Computed values

## C at the asymmetric 33.6° grain boundary (-2 -13 5)/(-3 -3 2) (Σ33) in bcc Mo, lowest arrangement found, 1.43 solute atoms per nm²
r²SCAN + Landauer transport results
remark: this method missed its lab check on pure metals' clean boundaries
added area-specific resistance vs. the undoped boundary: 0.047 fΩ m²
area-normalized resistance: 0.885 fΩ m²
mean electron reflectivity seen from the (-2 -13 5) grain: 52.1 %
mean electron reflectivity seen from the (-3 -3 2) grain: 51.5 %
G/A (Landauer): 0.5852 ×10¹⁵ S/m²

## Ti substituting for Ni at the Σ3 (112)[1-10] symmetric tilt grain boundary in CsCl-type NiAl, 4.98 solute atoms per nm²
r²SCAN + Landauer transport results
remark: this method missed its lab check on pure metals' clean boundaries; may not be converged
added area-specific resistance vs. the undoped boundary: 1.09 fΩ m²
area-normalized resistance: 1.38 fΩ m²
⟨R⟩, average electron reflection probability: 59.1 %
G/A (Landauer): 0.4283 ×10¹⁵ S/m²

## fcc Cu Σ5 (310)[001] symmetric tilt grain boundary with O segregant, interstitial dopant, areal concentration 4.95×10¹⁸ m⁻²
LAK + Landauer transport results
remark: the same calculation in r2SCAN missed its lab check on pure metals' clean boundaries
added area-specific resistance vs. the undoped boundary: 0.793 fΩ m²
area-normalized resistance: 0.950 fΩ m²
⟨R⟩, average electron reflection probability: 52.0 %
G/A (Landauer): 0.5473 ×10¹⁵ S/m²

## Cl-substituted Σ5 (310)[001] STGB (Ru site) of CsCl-type RuAl, solute coverage 3.55 atoms/nm²
PBEsol + Landauer transport results
remark: the same calculation in r2SCAN missed its lab check on pure metals' clean boundaries
added area-specific resistance vs. the undoped boundary: 0 fΩ m²
area-normalized resistance: 2.23 fΩ m²
⟨R⟩, average electron reflection probability: 74.6 %
G/A (Landauer): 0.3340 ×10¹⁵ S/m²

## interstitial-site O at the 64° asymmetric boundary joining (8 -9 1 12) and (3 2 -5 -18) grain surfaces in Ru (hcp), stability rank 116 (of 159 sites, from the most stable down) by ML interatomic potential, 0.8 solute atoms per nm² of area
LAK + Landauer transport results
remark: the same calculation in r2SCAN missed its lab check on pure metals' clean boundaries
added area-specific resistance vs. the undoped boundary: 0.070 fΩ m²
area-normalized resistance: 0.769 fΩ m²
mean electron reflectivity seen from the (8 -9 1 12) grain: 56.2 %
mean electron reflectivity seen from the (3 2 -5 -18) grain: 58.0 %
G/A (Landauer): 0.7428 ×10¹⁵ S/m²

## Si substituting for Cu at the (211) twin boundary in θ-CuAl2, solute coverage 1.36 atoms/nm²
LAK + Landauer transport results
remark: the same calculation in r2SCAN missed its lab check on pure metals' clean boundaries; may include another fault beside the boundary; may not be converged
added area-specific resistance vs. the undoped boundary: 0.044 fΩ m²
area-normalized resistance: 0.992 fΩ m²
⟨R⟩, average electron reflection probability: 48.0 %
G/A (Landauer): 0.4842 ×10¹⁵ S/m²

## C on the Si sublattice at the (113) twin in C54 TiSi2, solute loading 1.4 atoms nm⁻², a the shortest axis, c the longest
PBEsol + Landauer transport results
remark: the same calculation in r2SCAN missed its lab check on pure metals' clean boundaries; may not be converged
added area-specific resistance vs. the undoped boundary: -0.030 fΩ m²
area-normalized resistance: 1.63 fΩ m²
⟨R⟩, average electron reflection probability: 49.5 %
G/A (Landauer): 0.3035 ×10¹⁵ S/m²

## Cl substituting for Si at the (111) twin boundary in MnP-type NiSi, 0.88 solute atoms per nm²
LAK + Landauer transport results
remark: the same calculation in r2SCAN missed its lab check on pure metals' clean boundaries; may not be converged
added area-specific resistance vs. the undoped boundary: 0.18 fΩ m²
area-normalized resistance: 1.81 fΩ m²
⟨R⟩, average electron reflection probability: 52.3 %
G/A (Landauer): 0.2892 ×10¹⁵ S/m²

## O interstitial at the asymmetric Σ75 (3 -4 0)/(2 -11 10) grain boundary in bcc W (52.2°), stability rank 106 (of 117 sites, from the most stable down) by ML interatomic potential, 0.66 solute atoms per nm² of area
r²SCAN + Landauer transport results
remark: this method missed its lab check on pure metals' clean boundaries; it moved off that site as it relaxed
added area-specific resistance vs. the undoped boundary: 0.070 fΩ m²
area-normalized resistance: 1.69 fΩ m²
mean electron reflectivity seen from the (3 -4 0) grain: 57.8 %
mean electron reflectivity seen from the (2 -11 10) grain: 58.2 %
G/A (Landauer): 0.3424 ×10¹⁵ S/m²

## O at the Σ5 (310)[001] symmetric tilt grain boundary in fcc Rh, interstitial, 1.09 solute atoms per nm²
PBEsol + Landauer transport results
remark: the same calculation in r2SCAN missed its lab check on pure metals' clean boundaries; may not be converged
added area-specific resistance vs. the undoped boundary: -0.005 fΩ m²
area-normalized resistance: 0.538 fΩ m²
⟨R⟩, average electron reflection probability: 55.9 %
G/A (Landauer): 1.038 ×10¹⁵ S/m²

## Si at the Σ3 (111)[1-10] symmetric tilt grain boundary (coherent twin) in fcc Ir, substituting for Ir, 5.21 solute atoms per nm²
LAK + Landauer transport results
remark: the same calculation in r2SCAN missed its lab check on pure metals' clean boundaries; may not be converged
added area-specific resistance vs. the undoped boundary: 0.414 fΩ m²
area-normalized resistance: 0.513 fΩ m²
⟨R⟩, average electron reflection probability: 48.8 %
G/A (Landauer): 0.9501 ×10¹⁵ S/m²

## Rh replacing Al at an asymmetric grain boundary of CsCl-type RhAl (Σ = 75, boundary planes (3 -4 0) and (2 -11 10), misorientation angle 52.2°), lowest-energy of the configurations sampled, 1.5 antisite atoms nm⁻²
PBEsol + Landauer transport results
remark: the same calculation in r2SCAN missed its lab check on pure metals' clean boundaries; includes any change in the boundary's own structure
added area-specific resistance vs. the undoped boundary: -0.89 fΩ m²

## substitutional Sn on the Mo site at the (112)[1-10] symmetric tilt grain boundary of C11b MoSi2, solute coverage 2.44 atoms/nm²
r²SCAN + Landauer transport results
remark: this method missed its lab check on pure metals' clean boundaries; may not be converged; sensitive to the cell, as the crystal has few channels
added area-specific resistance vs. the undoped boundary: -4.5 fΩ m²
area-normalized resistance: 10.4 fΩ m²
⟨R⟩, average electron reflection probability: 57.4 %
G/A (Landauer): 0.05538 ×10¹⁵ S/m²

## Mo substituting for Si at the Σ11 (113)[1-10] symmetric tilt grain boundary in fluorite CoSi2, 1.07 solute atoms per nm²
r²SCAN + Landauer transport results
remark: this method missed its lab check on pure metals' clean boundaries; may not be converged
added area-specific resistance vs. the undoped boundary: 0.74 fΩ m²
area-normalized resistance: 2.73 fΩ m²
⟨R⟩, average electron reflection probability: 68.6 %
G/A (Landauer): 0.2515 ×10¹⁵ S/m²

## Si at the [1-10]-tilt Σ11 (113) symmetric grain boundary in fcc Al, Al-site substitution, solute areal density 1.08 nm⁻²
PBEsol + Landauer transport results
remark: the same calculation in r2SCAN missed its lab check on pure metals' clean boundaries; may not be converged
added area-specific resistance vs. the undoped boundary: 0.002 fΩ m²
area-normalized resistance: 0.292 fΩ m²
⟨R⟩, average electron reflection probability: 30.7 %
G/A (Landauer): 1.050 ×10¹⁵ S/m²